DFT results

## TiNb<sub>5</sub>Mo<sub>6</sub> (Immm)
OFR2 results
density of states within about 0.4 eV of the Fermi energy: 0.900 states/eV per atom

## Pd<sub>5</sub>S<sub>2</sub> (P-1), neutral vacancy on the palladium sublattice (4-fold site), 28-atom cell
DFT-PBEsol results
density of states within about 0.4 eV of the Fermi energy: 0.614 states/eV per atom

## Ga<sub>8</sub>TaTe<sub>7</sub> (P-3m1), far pair
rVV10 results
density of states within about 0.4 eV of the Fermi energy: 0.273 states/eV per atom
E<sub>int</sub> of the pair (< 0 for attraction): -2.864 eV

## 6R-TaSe<sub>2</sub>, cobalt substitutional on tantalum (site 2 of 2), 1 in 8
hybrid DFT (HSE06) results
density of states within about 0.4 eV of the Fermi energy: 0.254 states/eV per atom

## InGa<sub>7</sub>N<sub>7</sub>As (Pm), neutral vacancy on the nitrogen sublattice (site 3 of 7), 32-atom cell
r²SCAN+SOC results
density of states within about 0.4 eV of the Fermi energy: 0.110 states/eV per atom

## Zr<sub>5</sub>C<sub>3</sub>N<sub>2</sub> (R-3m), neutral vacancy on the zirconium sublattice (site 2 of 3), 40-atom cell
r²SCAN+SOC results
density of states within about 0.4 eV of the Fermi energy: 0.158 states/eV per atom

## ScHfN<sub>2</sub> (P6<sub>3</sub>/mmc)
hybrid DFT (HSE06) results
density of states within about 0.4 eV of the Fermi energy: 0.229 states/eV per atom

## Sr<sub>2</sub>Pd<sub>3</sub>AuGa<sub>4</sub> (P-4m2), neutral vacancy on the strontium sublattice, 30-atom cell
hybrid DFT (HSE06) results
density of states within about 0.4 eV of the Fermi energy: 0.399 states/eV per atom

## Pd2InS3 (P-3m1), Sn substituting for In, 1 in 6
rMS-RPBEl results
density of states within about 0.4 eV of the Fermi energy: 0.405 states/eV per atom

## Y<sub>2</sub>TiPd<sub>9</sub> (P4/mmm), neutral vacancy on the palladium sublattice (site 2 of 4), 24-atom cell
DFT (r2SCAN) results
density of states within about 0.4 eV of the Fermi energy: 0.379 states/eV per atom

## Mg<sub>3</sub>Ag<sub>12</sub>Al (P4/mmm), neutral magnesium-on-silver antisite (site 4 of 5), 32-atom cell
hybrid DFT (HSE06) results
density of states within about 0.4 eV of the Fermi energy: 0.278 states/eV per atom

## CaAg<sub>2</sub>AlS<sub>4</sub> (I-42m), neutral vacancy on the silver sublattice, 32-atom cell
rMS-RPBEl results
density of states within about 0.4 eV of the Fermi energy: 0.257 states/eV per atom

## Rh<sub>4</sub>CuZnGa<sub>2</sub> (P4/mmm), lead substitutional on gallium (site 2 of 2), 1 in 8
DFT-PBEsol results
density of states within about 0.4 eV of the Fermi energy: 0.613 states/eV per atom

## Sr<sub>2</sub>Ir<sub>3</sub>Rh (R-3m)
DFT (r2SCAN) results
density of states within about 0.4 eV of the Fermi energy: 0.921 states/eV per atom

## W<sub>2</sub>TiMoSi<sub>4</sub> (Pmm2), niobium substitutional on tungsten (site 3 of 4), 1 in 8
DFT-PBEsol results
density of states within about 0.4 eV of the Fermi energy: 0.518 states/eV per atom

## Hf<sub>2</sub>Ti<sub>2</sub>BiSb (I4mm), cadmium substitutional on antimony, 1 in 5
DFT (r2SCAN) results
density of states within about 0.4 eV of the Fermi energy: 0.673 states/eV per atom

## Y3Ag2Al7 (C2/m)
DFT-PBEsol results
density of states within about 0.4 eV of the Fermi energy: 0.372 states/eV per atom

## CdI2-type ZrTe<sub>2</sub>, chromium substitutional on zirconium, 1 in 9
DFT (LDA) results
density of states within about 0.4 eV of the Fermi energy: 0.331 states/eV per atom
spin polarisation in the vicinity of the Fermi level: 8.85 %
cell spin magnetic moment: 2.628 μ_B
highest spin magnetic moment among all atomic sites: 2.829 μ_B

## Co<sub>5</sub>Ag<sub>3</sub> (P3m1)
r²SCAN+SOC results
density of states within about 0.4 eV of the Fermi energy: 0.727 states/eV per atom
highest spin magnetic moment among all atomic sites: 2.036 μ_B
maximum absolute local orbital moment: 0.105 μ_B

## Sr<sub>2</sub>AuGa<sub>4</sub>Ge<sub>3</sub> (P-4m2)
vdW-DF2 results
density of states within about 0.4 eV of the Fermi energy: 0.315 states/eV per atom

## Hf<sub>2</sub>GeSb (P6<sub>3</sub>/mmc), neutral vacancy on the germanium sublattice, 32-atom cell
r²SCAN+SOC results
density of states within about 0.4 eV of the Fermi energy: 0.483 states/eV per atom

## Ta<sub>3</sub>Ru<sub>4</sub>Al (R-3m)
HISS results
density of states within about 0.4 eV of the Fermi energy: 0.523 states/eV per atom

## Mn<sub>6</sub>IrCo (P-6m2)
hybrid DFT (HSE06) results
density of states within about 0.4 eV of the Fermi energy: 0.767 states/eV per atom

## SnGe13 (Imm2), neutral Sn-on-Ge antisite (site 6 of 7), 28-atom cell
SCAN results
density of states within about 0.4 eV of the Fermi energy: 0.035 states/eV per atom

## ZrTiIr<sub>2</sub>Co<sub>2</sub>Zn<sub>2</sub> (P-4m2), neutral vacancy on the zinc sublattice (site 2 of 2), 32-atom cell
vdW-DF2 results
density of states within about 0.4 eV of the Fermi energy: 0.464 states/eV per atom

## LaYP<sub>2</sub> (P4/mmm)
DFT-PBEsol results
density of states within about 0.4 eV of the Fermi energy: 0.157 states/eV per atom

## IrIn<sub>6</sub>Se<sub>2</sub>S (P1), tin substitutional on indium (site 6 of 6), 5.56% Sn
DFT (r2SCAN) results
remark: doubtful: the average over energy may be far from the value at the Fermi level itself, and can even change the other way
density of states within about 0.4 eV of the Fermi energy: 0.145 states/eV per atom

## LiNa<sub>2</sub>F<sub>4</sub> (Fd-3m)
AM05 results
density of states within about 0.4 eV of the Fermi energy: 1.938 states/eV per atom

## Ta<sub>2</sub>MoVS<sub>8</sub> (Pmm2)
optB86b-vdW results
density of states within about 0.4 eV of the Fermi energy: 0.496 states/eV per atom
spin polarisation in the vicinity of the Fermi level: -7.29 %
highest spin magnetic moment among all atomic sites: 0.932 μ_B

## Ti<sub>2</sub>NbMo<sub>3</sub>N<sub>6</sub> (R3)
DFT-PBEsol results
density of states within about 0.4 eV of the Fermi energy: 0.341 states/eV per atom

## V3MoO6 (R3), N substituting for O (site 2 of 2), 1 in 24
DFT-PBEsol results
remark: doubtful: the cell isn't fully relaxed
density of states within about 0.4 eV of the Fermi energy: 0.500 states/eV per atom
spin polarisation in the vicinity of the Fermi level: 19.73 %
cell spin magnetic moment: 11.65 μ_B
highest spin magnetic moment among all atomic sites: 1.034 μ_B

## CaRhSb<sub>2</sub> (R3m), bismuth substitutional on antimony (site 2 of 2), 1 in 16
BEEF-vdW results
density of states within about 0.4 eV of the Fermi energy: 0.421 states/eV per atom